Calculated properties

DFT-r2SCAN run on BaAuGe (P-6m2), (11-20) slab, 8.9-Å-thick slab finished: surface energy γ = 0.74 J/m2
DFT-PBEsol run on La2SnSe5 (Pbam) finished: DOS near EF (about ±0.4 eV) = 0.192 states/eV per atom
DFT-r2SCAN run on 4Ha-niobium diselenide, Hf incorporated on the Nb sublattice (site 3 of 3), 1 in every 12 substituted finished: DOS near EF (about ±0.4 eV) = 0.693 states/eV per atom
rVV10 run on HfSn3S2Se6 (P2/m), P incorporated on the S sublattice, 1 in every 4 substituted (remark: doubtful) finished: total spin moment per cell = 0.455 μB, maximum local spin moment = 0.180 μB
DFT (LDA) run on Hf2TaS3Te3, sheet finished: DOS near EF (about ±0.4 eV) = 0.430 states/eV per atom
HISS run on NaBTiO4 (I-4), (100) slab, 12.3-Å-thick slab finished: E_vac − E_VBM = 6.61 eV
PET-OMAD-S (machine-learned potential) run on Sc2PdGa3 (P6_3/mmc), neutral Ga-site vacancy, 36-atom cell, chemical potentials of the pure elements finished: E_f = 1.64 eV
DFT (LDA) run on NaSrLaBr6 (P3), neutral La interstitial, 27-atom cell, from the pure elements (remark: doubtful: it includes the strain energy of another functional's geometry) finished: E_f = 1.61 eV
DFT-r2SCAN run on Nb9Mo7 (Pm-3m), vanadium incorporated on the Nb sublattice (next to 7 Mo and 1 Nb), 1 in every 18 substituted finished: substitutional energy = 0.25 eV
WC run on Ag5Au3CuSn2 (Cm) (remark: doubtful: it includes the strain energy of another functional's geometry) finished: formation energy = 0.03 eV atom⁻¹
DFT-PBEsol run on RbAgC2 (P4/mmm) finished: formation energy = 0.43 eV atom⁻¹
DFT (LDA) run on Mo4Cr3 (Cmmm), W substituting for Mo (14-fold site), 1 in 16 (remark: doubtful: it includes the strain energy of another functional's geometry) finished: substitutional energy = 0.00 eV